We ran r2SCAN on PbMgO3 (R3c) and found that its D_calc is 7.70 g/cm^3, its decomposition energy ΔEd (compound minus competing phases) is -11 meV per atom and its E_coh per atom is 4.40 eV atom⁻¹. We ran r2SCAN on the MgZnS2 (320) surface (#33) and found that its surface formation energy is 0.56 J/m2. When the TaNi3 (100) surface (#59) (NM calculation) is calculated with r2SCAN, the surface formation energy is 2.50 J/m2. When Cd31CrO16Te16 (#5) is calculated with r2SCAN, the bulk modulus K is 66 GPa.